The B step (close-packed, with a triangular microfacet) on the (111) surface of CoSi2 (fluorite structure, unreconstructed, terrace ending in a whole Si-Co-Si layer, one layer high, from the vicinal (110) surface with terraces 4.3 Å wide, third lowest-energy edge termination in PBEsol at midway chemical potentials, whose least coordinated atom is Co with 4 neighbours, with 1 fewer Si atom per period than the crystal and its terraces would have) was studied in PBEsol (remark: such dipoles came out smaller than the few measured ones), where its step dipole moment per repeat unit (positive when it reduces the work function) equals 0.353 D.
A C atom (in CH3S; bonded to 3 H and S) of reacted MeSH (split into CH3S (on Mo) and H (on Mo)) on Mo(110) (clean surface) (coverage 0.89 per nm²) was studied in r2SCAN ΔSCF on r2SCAN+rVV10 geometries (remark: its lab check passed, but had no case like this; other products may be lower), where its Fermi-referenced C 1s XPS binding energy calibrated to a single measured peak equals 284.90 eV.